Calculated properties

SiH3Cl adsorbed on monolayer MoS2 (freestanding), molecularly adsorbed at 0.72 per nm²; r2SCAN+rVV10; minimum nonbonded Si(ads)···S(surf) distance 3.52 Å; largest change in Si-Cl bond length on adsorption 0.004 Å; largest change in Si-H bond length on adsorption 0.002 Å